CoPtGeSi (Pmn21), (100) surface, thickness t = 5.2 Å by PW91 (remark: doubtful: it includes the strain energy of another functional's geometry) -> E_surf 1.73 J m⁻²
LuScGe2O7 (C2) by r2SCAN (remark: doubtful) -> harmonic average of the effective mass of holes over crystal directions 2.470 m_e
zinc-blende Si0.5Ge0.5, (110) surface, H-terminated 3.9 Å slab by r2SCAN+rVV10 -> electron affinity (EA) 2.74 eV
NaCl-type GaN, (001) surface, thickness t = 12.7 Å by PBEsol+D3 (remark: doubtful: it includes the strain energy of another functional's geometry) -> E_surf 1.38 J m⁻²